Relaxed structures from a DFT study of a Si dangling bond (backed by three O) near the interface of SiO2 on Si0.75Ge0.25(110) strained to Si

They can include metastable forms and reference structures, such as a clean host or a free molecule. Learned potentials proposed many of the starting structures, and made any amorphous part.

A reaction's end (Ge24H8O73Si128), relaxed in r2SCAN:
233
Lattice="10.8886 0 0 0 11.5491 0 -0.1192 0.8476 31.2664" pbc="T T T"
Si 1.507 4.109 0.545
Si 1.499 0.336 0.636
Si 7.93 2.167 0.632
Si 7.962 6.086 0.628
Si 2.858 6.049 0.678
Si 1.459 7.912 0.653
Si 2.726 9.892 0.709
Si 2.903 2.217 0.777
Si 6.681 4.141 0.835
Si 6.698 8.038 0.843
Si 8.06 9.936 0.818
Si 6.627 0.223 0.852
Si 0.001 0.31 2.512
Si 9.492 2.209 2.455
Si 0.016 4.128 2.454
Si 9.492 6.032 2.462
Ge 0.012 7.958 2.571
Si 9.535 9.931 2.625
Si 4.022 6.054 2.713
Si 3.987 9.912 2.697
Si 5.344 0.257 2.783
Si 4.046 2.193 2.792
Ge 5.402 4.133 2.811
Ge 5.388 7.999 2.796
Si 1.235 0.277 4.546
Si 8.158 2.2 4.465
Si 1.279 4.165 4.49
Si 8.199 6.05 4.494
Si 6.782 0.296 4.617
Ge 2.61 2.206 4.646
Si 2.662 6.051 4.604
Si 1.295 7.949 4.611
Ge 2.64 9.908 4.637
Ge 8.181 9.91 4.605
Si 6.855 4.136 4.66
Si 6.821 7.951 4.67
Si 10.847 0.25 6.512
Ge 9.462 2.174 6.48
Ge -0.024 4.155 6.495
Si 4.076 6.047 6.505
Si 9.494 6.092 6.466
Si 5.454 0.263 6.559
Ge 4.072 2.213 6.592
Si 5.466 4.149 6.556
Si 5.43 7.975 6.569
Si 10.859 7.984 6.551
Si 4.078 9.903 6.562
Si 9.508 9.894 6.582
Ge 8.12 6.065 8.424
Ge 1.341 0.271 8.473
Si 6.786 0.269 8.49
Si 2.699 2.224 8.533
Si 8.121 2.193 8.468
Si 1.331 4.11 8.48
Si 6.77 4.106 8.493
Ge 2.714 6.053 8.474
Si 1.334 7.999 8.478
Si 6.745 8.008 8.523
Si 2.735 9.878 8.501
Si 8.142 9.901 8.499
Si 9.485 2.19 10.394
Si -0.015 4.088 10.41
Si 4.073 6.087 10.431
Ge 9.54 6.064 10.4
Si 0.014 8.021 10.434
Si 9.51 9.902 10.416
Si -0.037 11.822 10.439
Ge 5.403 11.817 10.446
Si 4.009 2.204 10.468
Ge 5.414 4.127 10.46
Si 5.426 7.989 10.477
Si 4.032 9.865 10.47
Si 8.131 2.193 12.324
Si 2.677 2.189 12.398
Si 1.316 4.103 12.353
Si 6.78 4.096 12.415
Ge 2.674 6.065 12.355
Ge 8.133 6.054 12.388
Si 1.305 8.021 12.41
Si 6.742 7.993 12.433
Si 2.705 9.902 12.419
Ge 8.16 9.9 12.39
Si 1.341 11.807 12.36
Si 6.774 11.836 12.403
Si 4.055 2.172 14.308
Ge 9.519 2.217 14.257
Si 5.424 4.073 14.335
Si 0.007 4.152 14.3
Ge 4.097 6.066 14.335
Si 9.528 6.064 14.313
Si 5.418 11.826 14.325
Si -0.03 7.981 14.359
Si 5.424 8.033 14.391
Si 4.03 9.92 14.391
Si 9.484 9.866 14.379
Ge 0.015 11.782 14.351
Si 1.455 4.099 16.16
Ge 8.079 6.053 16.206
Si 2.776 2.168 16.266
Ge 8.201 2.193 16.277
Si 6.739 4.09 16.273
Si 2.728 6.035 16.272
Si 8.078 9.909 16.267
Si 1.352 11.847 16.339
Si 6.754 11.827 16.258
Ge 1.305 7.973 16.369
Si 6.692 8.018 16.382
Si 2.712 9.922 16.382
Si 0.189 4.194 18.078
Si 9.517 5.939 18.065
Si 4.11 2.179 18.22
Si 9.666 2.325 18.188
Si 5.441 4.107 18.243
Si 4.035 5.989 18.212
Si 9.408 9.97 18.179
Si 5.452 11.797 18.216
Si 10.665 7.974 18.26
Si -0.034 11.809 18.266
Si 5.298 7.942 18.36
Si 4.007 9.97 18.385
H 3.186 2.166 19.395
O 8.627 2.749 19.399
O 8.601 5.502 19.372
O 1.046 4.338 19.497
O 6.438 11.741 19.537
O 6.383 4.105 19.605
O 3.103 5.991 19.57
O 8.529 10.111 19.574
O 0.858 11.577 19.632
O 6.14 7.675 19.775
O 3.132 10.265 19.765
Si 7.962 4.126 19.949
Si 1.915 5.337 20.44
Si 0.283 7.923 20.54
Si 7.423 10.867 20.471
Si 1.779 10.646 20.588
O 1.015 6.547 21.024
O 1.084 9.252 21.019
H 9.849 7.959 21.192
Si 6.139 8.18 21.306
O 6.64 9.72 21.304
O 8.265 4.127 21.51
O 8.077 11.899 21.528
O 2.514 4.506 21.677
O 4.656 8.163 21.974
O 1.979 11.471 21.952
O 7.036 7.216 22.27
O 3.118 2.103 22.618
O 4.967 3.993 22.594
Si 3.372 3.695 22.753
Si 7.702 0.84 23.023
O 6.593 2.007 23.033
Si 8.744 4.603 22.957
O 9.213 6.161 23.024
Si 2.094 0.979 23.167
O 10.003 3.736 23.446
Si 8.13 7.283 23.481
O 0.717 1.689 23.639
Si 6.095 3.421 23.624
Si 4.486 8.306 23.58
O 8.455 8.875 23.66
O 9.035 1.315 23.77
O 7.394 4.366 23.847
O 7.05 11.162 23.816
O 3.276 9.29 23.936
Si 10.227 2.309 24.18
O 4.132 6.851 24.214
O 5.864 8.889 24.207
O 2.941 4.073 24.278
Si 7.253 9.698 24.417
O 2.662 11.759 24.478
H 0.53 9.022 24.565
O 0.835 9.917 24.727
Si 2.41 10.224 24.932
O 7.835 6.862 25.041
O 5.347 3.29 25.066
Si 3.895 3.813 25.573
O 10.143 2.57 25.785
Si 3.623 6.709 25.752
O 2.021 6.993 25.847
H 10.13 11.052 25.82
O 7.559 9.869 25.993
O 10.3 7.172 26.116
H 9.845 11.62 26.202
O 9.074 4.904 26.334
O 3.997 5.246 26.331
Si 8.818 6.499 26.281
O 3.251 2.693 26.524
O 2.856 9.993 26.478
H 6.711 12.243 26.464
O 4.403 7.856 26.571
Si 0.815 7.062 26.924
Si 9.47 3.464 26.954
Si 6.768 10.883 26.997
O 5.285 10.312 27.198
Si 4.071 9.278 27.275
O 8.136 2.814 27.617
O 8.143 7.059 27.635
O 1.357 1.333 27.807
O 0.896 5.78 27.88
O 1.013 8.328 27.894
Si 2.642 2.296 27.955
O 10.477 3.615 28.216
O 7.475 10.888 28.451
O 9.849 12.071 28.612
O 2.179 3.649 28.723
O 9.685 9.455 28.706
O 3.734 1.498 28.849
Si 0.8 4.489 28.823
O 3.845 8.884 28.834
O 7.381 4.966 28.918
Si 7.455 3.366 28.983
Si 7.428 6.565 28.989
Si 0.532 12.152 28.986
O 5.931 2.849 29.068
O 5.92 7.159 29.078
Si 0.358 9.207 29.061
O 1.109 10.643 29.137
Si 8.926 10.829 29.11
Si 4.761 7.998 29.844
Si 4.802 2.076 29.915
O 8.306 2.923 30.304
O 8.316 6.995 30.29
O 0.673 1.362 30.411
O 0.553 4.893 30.371
O 0.476 8.534 30.524
O 3.78 6.989 30.652
O 8.851 10.89 30.717
O 5.52 0.915 30.782
H 3.552 10.758 30.836
O 4.003 3.064 30.919
O 5.505 9.013 30.858
H 5.586 5.036 30.986

A reaction's end (Ge24H8O73Si128), relaxed in r2SCAN:
233
Lattice="10.8886 0 0 0 11.5491 0 -0.1192 0.8476 31.2664" pbc="T T T"
Si 1.518 4.105 0.542
Si 1.494 0.326 0.616
Si 7.939 2.164 0.628
Si 7.972 6.081 0.632
Si 2.875 6.042 0.686
Si 1.479 7.905 0.67
Si 2.735 9.89 0.708
Si 6.644 0.214 0.843
Si 2.903 2.205 0.765
Si 6.688 4.137 0.835
Si 6.718 8.039 0.844
Si 8.088 9.934 0.811
Si 0.009 0.306 2.505
Si 9.5 2.205 2.452
Si 0.026 4.123 2.451
Si 9.501 6.027 2.463
Ge 0.021 7.954 2.577
Si 9.545 9.928 2.63
Si 4.04 6.048 2.717
Si 3.997 9.91 2.695
Si 5.358 0.25 2.775
Si 4.05 2.182 2.782
Ge 5.41 4.122 2.81
Ge 5.402 7.998 2.795
Si 1.243 0.273 4.541
Si 8.167 2.195 4.463
Si 1.29 4.16 4.486
Si 8.205 6.044 4.493
Si 6.789 0.292 4.614
Ge 2.619 2.2 4.642
Si 2.672 6.047 4.604
Si 1.304 7.945 4.614
Ge 2.649 9.904 4.635
Ge 8.188 9.906 4.607
Si 6.862 4.129 4.659
Si 6.829 7.947 4.673
Si 10.855 0.246 6.508
Ge 9.47 2.17 6.478
Ge -0.016 4.15 6.491
Si 4.083 6.042 6.506
Si 9.5 6.087 6.465
Si 5.46 0.259 6.557
Ge 4.078 2.209 6.59
Si 5.473 4.144 6.555
Si -0.023 7.98 6.552
Si 5.436 7.971 6.57
Si 4.084 9.899 6.562
Si 9.515 9.891 6.583
Ge 8.125 6.061 8.422
Ge 1.346 0.267 8.47
Si 6.792 0.266 8.487
Si 2.703 2.22 8.53
Si 8.127 2.19 8.465
Si 1.336 4.107 8.478
Si 6.776 4.102 8.493
Ge 2.719 6.05 8.475
Si 1.339 7.995 8.479
Si 6.75 8.005 8.524
Si 2.739 9.874 8.5
Si 8.147 9.898 8.499
Si 9.489 2.187 10.391
Si -0.012 4.086 10.407
Si 4.077 6.084 10.433
Ge 9.543 6.061 10.399
Si 0.018 8.018 10.433
Si 9.513 9.899 10.416
Si -0.034 11.819 10.436
Ge 5.406 11.814 10.443
Si 4.012 2.201 10.466
Ge 5.417 4.124 10.459
Si 5.43 7.986 10.478
Si 4.036 9.862 10.468
Si 8.133 2.192 12.32
Si 2.678 2.187 12.395
Si 1.318 4.101 12.351
Si 6.782 4.094 12.414
Ge 2.677 6.063 12.357
Ge 8.135 6.052 12.385
Si 1.308 8.018 12.409
Si 6.743 7.991 12.436
Si 2.707 9.899 12.417
Ge 8.162 9.897 12.389
Si 1.343 11.804 12.358
Si 6.776 11.833 12.4
Si 4.056 2.171 14.305
Ge 9.52 2.216 14.251
Si 5.425 4.072 14.334
Si 0.008 4.152 14.296
Ge 4.097 6.065 14.34
Si 9.528 6.063 14.31
Ge 0.014 11.779 14.347
Si 5.417 11.824 14.321
Si -0.028 7.979 14.358
Si 5.424 8.031 14.396
Si 4.03 9.918 14.389
Si 9.483 9.863 14.38
Si 1.455 4.1 16.155
Ge 8.076 6.054 16.201
Si 2.775 2.168 16.263
Ge 8.2 2.191 16.268
Si 6.74 4.089 16.271
Si 2.727 6.035 16.277
Si 8.075 9.905 16.268
Si 1.351 11.848 16.334
Si 6.755 11.826 16.252
Ge 1.304 7.972 16.369
Si 6.685 8.016 16.394
Si 2.709 9.923 16.378
Si 0.183 4.192 18.069
Si 9.514 5.941 18.058
Si 4.109 2.18 18.215
Si 9.663 2.323 18.177
Si 5.443 4.106 18.242
Si 4.032 5.984 18.221
Si 9.406 9.969 18.179
Si 5.452 11.8 18.208
Si 10.664 7.974 18.261
Si -0.038 11.809 18.258
Si 5.282 7.947 18.375
Si 4.002 9.978 18.38
H 3.186 2.166 19.391
O 8.621 2.749 19.386
O 8.592 5.505 19.361
O 1.035 4.334 19.49
O 6.438 11.748 19.529
O 6.381 4.103 19.608
O 3.11 5.962 19.586
O 8.53 10.119 19.575
O 0.849 11.576 19.626
O 6.095 7.695 19.809
O 3.132 10.285 19.76
Si 7.963 4.126 19.94
Si 1.905 5.32 20.443
Si 0.288 7.92 20.541
Si 7.426 10.885 20.468
Si 1.774 10.65 20.583
O 1.014 6.54 21.021
O 1.095 9.248 21.01
H 9.855 7.965 21.193
Si 6.098 8.222 21.334
O 6.644 9.746 21.314
O 8.285 4.126 21.498
O 8.081 11.931 21.511
O 2.477 4.468 21.68
O 1.962 11.48 21.946
O 4.616 8.259 22.003
O 6.967 7.244 22.311
O 4.943 3.997 22.579
O 3.131 2.08 22.662
Si 3.353 3.681 22.76
Si 8.726 4.641 22.943
Si 7.71 0.874 23.007
O 6.601 2.041 23.028
O 9.18 6.202 22.993
Si 2.051 0.985 23.165
O 9.974 3.791 23.481
Si 8.095 7.303 23.491
O 0.691 1.762 23.568
Si 6.082 3.453 23.609
Si 4.442 8.373 23.612
O 8.418 8.892 23.67
O 9.035 1.34 23.77
O 7.365 4.42 23.815
O 7.066 11.193 23.796
O 3.194 9.306 23.988
Si 10.217 2.348 24.172
O 4.136 6.894 24.221
O 5.815 8.973 24.246
O 2.933 4.086 24.282
Si 7.235 9.739 24.427
O 2.496 11.755 24.507
H 5.175 12.079 24.762
H 0.362 9.041 24.888
O 0.733 9.926 24.883
Si 2.316 10.224 24.996
O 5.353 3.342 25.06
O 7.837 6.868 25.053
H 4.679 12.226 25.289
Si 3.895 3.836 25.573
O 10.154 2.562 25.786
Si 3.621 6.731 25.754
O 2.017 6.997 25.84
O 7.583 9.926 25.994
O 10.305 7.183 26.126
O 9.092 4.905 26.34
O 3.992 5.267 26.333
Si 8.824 6.499 26.286
O 3.267 2.703 26.525
O 2.852 10.028 26.521
H 6.777 0.726 26.605
O 4.387 7.876 26.587
Si 0.824 7.044 26.928
Si 9.48 3.458 26.955
Si 6.787 10.886 27.049
O 5.3 10.316 27.217
Si 4.071 9.299 27.295
O 8.14 2.817 27.614
O 8.15 7.059 27.64
O 1.376 1.313 27.793
Si 2.655 2.285 27.949
O 0.901 5.746 27.858
O 1.043 8.293 27.914
O 10.483 3.593 28.223
O 7.484 10.802 28.507
O 9.866 12.011 28.553
O 2.184 3.628 28.73
O 9.712 9.409 28.726
O 3.749 1.486 28.839
Si 0.806 4.47 28.823
O 7.381 4.966 28.918
O 3.853 8.897 28.854
Si 7.461 3.367 28.981
Si 7.433 6.566 28.994
Si 0.542 12.125 28.962
O 5.939 2.846 29.066
O 5.927 7.164 29.082
Si 0.387 9.18 29.075
O 1.129 10.621 29.134
Si 8.955 10.786 29.119
Si 4.813 2.066 29.91
Si 4.77 8.003 29.853
O 8.315 2.924 30.3
O 8.325 6.989 30.293
O 0.66 1.337 30.39
O 0.565 4.895 30.365
O 0.504 8.514 30.539
O 3.792 6.988 30.657
O 8.91 10.892 30.727
O 5.534 0.907 30.774
H 3.562 10.752 30.836
O 4.009 3.05 30.913
O 5.516 9.013 30.869
H 5.592 5.033 30.987

A reaction's end (Ge24H8O73Si128), relaxed in HSE06:
233
Lattice="10.8886 0 0 0 11.5491 0 -0.1192 0.8476 31.2664" pbc="T T T"
Si 1.508 4.104 0.558
Si 7.959 6.088 0.641
Si 1.504 0.333 0.663
Si 7.931 2.173 0.658
Si 2.857 6.048 0.688
Si 1.462 7.912 0.67
Si 2.728 9.889 0.736
Si 2.904 2.217 0.798
Si 8.049 9.941 0.828
Si 6.623 0.231 0.872
Si 6.681 4.144 0.855
Si 6.694 8.038 0.857
Si -0.003 0.311 2.527
Si 9.493 2.211 2.474
Si 0.013 4.13 2.463
Si 9.488 6.031 2.473
Ge 0.008 7.958 2.583
Si 9.533 9.933 2.628
Si 4.019 6.054 2.723
Si 3.987 9.914 2.718
Si 5.342 0.258 2.801
Si 4.049 2.193 2.807
Ge 5.403 4.136 2.83
Ge 5.385 7.998 2.811
Si 8.156 2.201 4.475
Si 1.277 4.169 4.495
Si 8.2 6.051 4.501
Si 1.23 0.277 4.556
Si 6.782 0.297 4.628
Si 2.66 6.053 4.612
Si 1.294 7.949 4.621
Ge 8.181 9.911 4.611
Ge 2.604 2.208 4.656
Si 6.859 4.138 4.675
Si 6.823 7.949 4.681
Ge 2.638 9.909 4.653
Si 10.845 0.249 6.519
Ge 9.462 2.174 6.487
Ge -0.026 4.157 6.5
Si 4.078 6.048 6.507
Si 9.494 6.096 6.469
Si 5.455 0.263 6.567
Ge 4.073 2.214 6.597
Si 5.467 4.151 6.562
Si 5.43 7.976 6.575
Si 10.858 7.986 6.557
Si 4.081 9.904 6.572
Si 9.508 9.894 6.587
Ge 8.119 6.068 8.424
Ge 1.343 0.271 8.475
Si 6.788 0.27 8.493
Si 2.698 2.226 8.536
Si 8.12 2.194 8.471
Si 1.332 4.111 8.483
Si 6.771 4.106 8.496
Ge 2.714 6.055 8.475
Si 1.335 8.002 8.479
Si 6.744 8.012 8.527
Si 2.737 9.877 8.506
Si 8.141 9.902 8.5
Si 9.485 2.19 10.392
Si -0.015 4.087 10.408
Si 4.074 6.091 10.43
Ge 9.543 6.066 10.396
Si 0.016 8.026 10.431
Si 9.511 9.904 10.412
Si -0.039 11.823 10.437
Ge 5.401 11.818 10.446
Si 4.007 2.205 10.467
Ge 5.412 4.128 10.46
Si 5.427 7.991 10.478
Si 4.033 9.864 10.471
Si 8.131 2.195 12.318
Si 1.317 4.103 12.347
Si 2.674 2.189 12.392
Si 6.782 4.095 12.41
Ge 2.672 6.069 12.351
Ge 8.134 6.056 12.382
Si 1.305 8.026 12.404
Si 6.742 7.995 12.431
Si 2.706 9.903 12.416
Ge 8.161 9.901 12.385
Si 1.343 11.806 12.353
Si 6.775 11.838 12.399
Ge 9.523 2.219 14.246
Si 4.055 2.172 14.294
Si 5.422 4.072 14.322
Si 0.011 4.156 14.292
Ge 4.099 6.069 14.328
Si 9.533 6.066 14.302
Si -0.028 7.983 14.35
Ge 0.017 11.78 14.341
Si 5.417 11.827 14.317
Si 5.425 8.038 14.387
Si 4.031 9.922 14.383
Si 9.485 9.865 14.373
Si 1.462 4.1 16.145
Si 6.743 4.09 16.249
Ge 8.076 6.057 16.186
Si 6.755 11.827 16.246
Si 2.781 2.168 16.25
Ge 8.203 2.193 16.264
Si 2.729 6.037 16.264
Si 8.076 9.91 16.256
Si 1.359 11.849 16.325
Ge 1.304 7.974 16.359
Si 6.689 8.022 16.378
Si 2.712 9.924 16.369
Si 9.518 5.938 18.042
Si 0.194 4.198 18.06
Si 4.119 2.179 18.196
Si 9.674 2.329 18.169
Si 5.451 4.102 18.215
Si 4.043 5.982 18.199
Si 10.655 7.976 18.242
Si 9.409 9.978 18.165
Si -0.028 11.814 18.246
Si 5.452 11.795 18.201
Si 5.29 7.944 18.355
Si 4.002 9.974 18.372
O 8.606 5.495 19.345
H 3.197 2.175 19.37
O 8.647 2.75 19.387
O 1.047 4.343 19.477
O 6.432 11.732 19.522
O 6.397 4.093 19.569
O 3.123 5.959 19.56
O 8.538 10.133 19.559
O 0.859 11.586 19.611
O 3.128 10.281 19.747
O 6.123 7.681 19.772
Si 7.971 4.122 19.924
Si 1.92 5.332 20.423
Si 0.288 7.924 20.517
Si 7.423 10.872 20.457
Si 1.773 10.654 20.568
O 1.033 6.556 20.99
O 1.083 9.257 20.982
H 9.864 7.952 21.185
Si 6.143 8.184 21.303
O 6.653 9.717 21.285
O 8.26 4.133 21.486
O 8.062 11.906 21.518
O 2.494 4.505 21.672
O 1.952 11.467 21.941
O 4.669 8.173 21.983
O 7.042 7.224 22.264
O 3.072 2.099 22.6
O 4.94 3.966 22.579
Si 3.345 3.684 22.743
Si 8.719 4.598 22.94
Si 7.685 0.829 23.016
O 6.582 1.998 23.033
O 9.199 6.15 23.018
Si 2.058 0.974 23.156
O 9.96 3.715 23.441
Si 8.129 7.279 23.482
O 0.682 1.678 23.633
Si 6.073 3.411 23.608
Si 4.498 8.313 23.586
O 8.461 8.867 23.658
O 9.011 1.29 23.78
O 7.36 4.372 23.812
O 7.029 11.143 23.79
O 3.313 9.322 23.938
Si 10.195 2.296 24.18
O 4.107 6.867 24.214
O 5.884 8.862 24.22
O 2.929 4.06 24.27
Si 7.261 9.692 24.41
H 0.592 8.986 24.538
O 2.637 11.767 24.468
O 0.863 9.882 24.737
Si 2.428 10.232 24.934
O 7.847 6.859 25.042
O 5.332 3.285 25.052
Si 3.885 3.809 25.561
O 10.116 2.567 25.783
Si 3.609 6.709 25.751
H 10.194 11.037 25.826
O 2.01 6.986 25.862
O 7.582 9.894 25.976
O 10.296 7.153 26.145
H 9.916 11.607 26.213
O 9.053 4.897 26.343
O 3.991 5.243 26.31
Si 8.812 6.491 26.292
O 3.247 2.697 26.524
O 2.887 10.01 26.476
H 6.686 12.246 26.455
O 4.389 7.846 26.576
Si 0.812 7.065 26.946
Si 9.466 3.465 26.961
Si 6.779 10.887 26.987
O 5.316 10.282 27.202
Si 4.085 9.273 27.277
O 8.13 7.05 27.642
O 8.146 2.816 27.652
O 1.377 1.331 27.836
O 0.908 5.801 27.92
O 1.007 8.341 27.9
Si 2.654 2.304 27.961
O 10.494 3.629 28.201
O 7.501 10.907 28.43
O 9.871 12.07 28.635
O 2.187 3.658 28.72
O 9.694 9.462 28.737
O 3.757 1.521 28.849
Si 0.809 4.492 28.831
O 3.861 8.883 28.836
O 7.39 4.968 28.944
Si 7.467 3.373 29.015
Si 7.426 6.565 29.005
Si 0.551 12.149 29.011
O 5.946 2.861 29.105
O 5.917 7.15 29.095
Si 0.365 9.212 29.078
Si 8.934 10.838 29.119
O 1.122 10.641 29.159
Si 4.807 2.09 29.935
Si 4.762 7.996 29.854
O 8.315 2.937 30.336
O 8.309 6.998 30.305
O 0.688 1.35 30.437
O 0.563 4.872 30.383
O 0.49 8.537 30.538
O 3.774 6.997 30.663
O 8.821 10.902 30.721
O 5.514 0.93 30.807
O 3.994 3.067 30.933
O 5.507 9.004 30.87
H 3.558 10.759 30.867
H 5.584 5.033 31.009

A reaction's end (Ge24H8O73Si128), relaxed in HSE06:
233
Lattice="10.8886 0 0 0 11.5491 0 -0.1192 0.8476 31.2664" pbc="T T T"
Si 1.5 0.323 0.643
Si 1.518 4.101 0.555
Si 7.969 6.082 0.644
Si 7.939 2.169 0.653
Si 2.874 6.042 0.695
Si 1.482 7.905 0.686
Si 2.737 9.888 0.736
Si 2.905 2.205 0.787
Si 8.076 9.937 0.822
Si 6.639 0.222 0.863
Si 6.688 4.139 0.855
Si 6.713 8.038 0.857
Si 0.005 0.307 2.52
Si 9.501 2.207 2.47
Si 0.023 4.125 2.461
Si 9.498 6.026 2.474
Ge 0.017 7.954 2.589
Si 9.543 9.93 2.634
Si 4.036 6.048 2.727
Si 3.998 9.911 2.717
Si 5.356 0.251 2.793
Si 4.054 2.182 2.798
Ge 5.41 4.125 2.83
Ge 5.399 7.997 2.81
Si 8.166 2.196 4.474
Si 1.288 4.164 4.492
Si 8.207 6.045 4.5
Si 1.238 0.273 4.551
Si 6.79 0.294 4.626
Si 2.671 6.049 4.611
Si 1.303 7.945 4.624
Ge 8.188 9.907 4.613
Ge 2.614 2.201 4.651
Si 6.866 4.131 4.674
Si 6.831 7.946 4.683
Ge 2.647 9.906 4.651
Si 10.853 0.244 6.515
Ge 9.47 2.17 6.485
Ge -0.017 4.153 6.497
Si 4.085 6.044 6.508
Si 9.501 6.091 6.468
Si 5.462 0.259 6.564
Ge 4.08 2.21 6.595
Si 5.474 4.147 6.561
Si -0.024 7.982 6.558
Si 5.436 7.972 6.576
Si 4.088 9.9 6.571
Si 9.516 9.89 6.588
Ge 8.124 6.064 8.422
Ge 1.349 0.267 8.473
Si 6.794 0.267 8.491
Si 2.703 2.223 8.533
Si 8.126 2.191 8.469
Si 1.337 4.108 8.481
Si 6.776 4.103 8.496
Ge 2.719 6.052 8.475
Si 1.34 7.999 8.479
Si 6.749 8.009 8.528
Si 2.742 9.874 8.504
Si 8.147 9.899 8.5
Si 9.49 2.188 10.39
Si -0.011 4.085 10.406
Si 4.079 6.089 10.431
Ge 9.547 6.064 10.395
Si 0.02 8.023 10.43
Si 9.514 9.901 10.413
Si -0.035 11.82 10.435
Ge 5.405 11.815 10.443
Si 4.011 2.203 10.465
Ge 5.416 4.125 10.459
Si 5.431 7.988 10.48
Si 4.037 9.861 10.47
Si 8.133 2.194 12.314
Si 1.32 4.102 12.345
Si 2.676 2.187 12.39
Si 6.784 4.094 12.409
Ge 2.676 6.067 12.352
Ge 8.136 6.054 12.379
Si 1.308 8.024 12.404
Si 6.744 7.993 12.434
Si 2.709 9.901 12.413
Ge 8.163 9.899 12.385
Si 1.345 11.804 12.35
Si 6.777 11.836 12.397
Ge 9.525 2.218 14.241
Si 4.057 2.171 14.292
Si 5.423 4.072 14.321
Si 0.012 4.156 14.289
Ge 4.1 6.068 14.332
Si 9.534 6.066 14.3
Si -0.026 7.982 14.349
Ge 0.017 11.779 14.338
Si 5.418 11.826 14.314
Si 5.426 8.037 14.392
Si 4.032 9.921 14.381
Si 9.485 9.863 14.375
Si 1.463 4.101 16.141
Si 2.78 2.169 16.247
Si 6.744 4.089 16.248
Ge 8.074 6.059 16.183
Si 6.755 11.826 16.241
Ge 8.202 2.192 16.256
Si 2.73 6.037 16.269
Si 8.074 9.907 16.258
Si 1.358 11.851 16.32
Ge 1.304 7.974 16.36
Si 6.684 8.021 16.389
Si 2.71 9.925 16.365
Si 9.516 5.94 18.037
Si 0.19 4.198 18.053
Si 4.118 2.181 18.193
Si 9.672 2.328 18.159
Si 5.453 4.103 18.215
Si 4.04 5.978 18.208
Si 10.655 7.977 18.244
Si 9.407 9.979 18.165
Si -0.032 11.815 18.237
Si 5.452 11.798 18.195
Si 5.276 7.948 18.37
Si 3.998 9.981 18.368
O 8.599 5.498 19.337
H 3.198 2.175 19.367
O 8.643 2.751 19.374
O 1.038 4.341 19.472
O 6.431 11.738 19.516
O 6.396 4.092 19.573
O 3.128 5.936 19.573
O 8.538 10.141 19.561
O 0.852 11.587 19.604
O 3.128 10.298 19.743
O 6.082 7.699 19.804
Si 7.972 4.122 19.917
Si 1.912 5.319 20.426
Si 0.292 7.923 20.519
Si 7.426 10.887 20.456
Si 1.769 10.659 20.561
O 1.034 6.551 20.988
O 1.092 9.255 20.973
H 9.868 7.956 21.187
Si 6.106 8.22 21.329
O 6.657 9.739 21.294
O 8.281 4.131 21.476
O 8.065 11.934 21.505
O 2.464 4.475 21.675
O 1.936 11.478 21.932
O 4.63 8.259 22.007
O 6.977 7.247 22.304
O 3.085 2.082 22.638
O 4.921 3.97 22.566
Si 3.331 3.674 22.75
Si 8.706 4.631 22.927
Si 7.694 0.86 23.003
O 6.592 2.031 23.031
O 9.171 6.188 22.99
Si 2.023 0.979 23.153
O 9.937 3.764 23.473
Si 8.097 7.295 23.491
O 0.662 1.74 23.576
Si 6.064 3.443 23.596
Si 4.452 8.37 23.613
O 8.423 8.882 23.67
O 9.014 1.313 23.78
O 7.337 4.422 23.784
O 7.045 11.172 23.775
O 3.22 9.321 23.983
Si 10.188 2.33 24.175
O 4.115 6.9 24.22
O 2.923 4.073 24.274
O 5.831 8.944 24.251
Si 7.239 9.729 24.42
O 2.498 11.757 24.488
H 5.161 12.075 24.778
H 0.402 9.029 24.869
O 0.759 9.916 24.88
O 5.341 3.339 25.048
Si 2.337 10.23 24.99
O 7.849 6.862 25.053
H 4.692 0.694 25.324
Si 3.886 3.833 25.563
O 10.127 2.557 25.786
Si 3.609 6.73 25.752
O 2.008 6.991 25.856
O 7.595 9.939 25.978
O 10.302 7.166 26.151
O 9.076 4.898 26.349
O 3.985 5.264 26.316
Si 8.82 6.491 26.297
O 3.263 2.708 26.526
O 2.878 10.035 26.511
H 6.768 0.727 26.598
O 4.379 7.868 26.587
Si 0.821 7.047 26.949
Si 9.476 3.458 26.963
Si 6.799 10.887 27.039
O 5.323 10.295 27.216
Si 4.085 9.294 27.293
O 8.149 2.819 27.647
O 8.138 7.049 27.647
O 1.392 1.314 27.822
O 0.909 5.766 27.896
O 1.037 8.306 27.919
Si 2.664 2.294 27.956
O 10.497 3.605 28.211
O 7.507 10.813 28.488
O 9.886 12.013 28.58
O 2.19 3.638 28.727
O 3.769 1.51 28.841
Si 0.813 4.473 28.832
O 9.721 9.416 28.754
O 7.389 4.967 28.943
O 3.87 8.895 28.851
Si 7.472 3.372 29.011
Si 7.431 6.564 29.008
Si 0.559 12.123 28.987
O 5.952 2.856 29.102
O 5.926 7.154 29.098
Si 0.395 9.185 29.091
Si 8.962 10.793 29.13
O 1.142 10.62 29.154
Si 4.816 2.08 29.93
Si 4.772 8 29.86
O 8.323 2.936 30.331
O 8.318 6.99 30.308
O 0.676 1.326 30.416
O 0.573 4.875 30.379
O 0.52 8.519 30.552
O 3.785 6.997 30.666
O 8.881 10.9 30.733
O 5.527 0.921 30.8
O 4 3.054 30.928
O 5.519 9.004 30.878
H 3.567 10.752 30.867
H 5.59 5.03 31.01
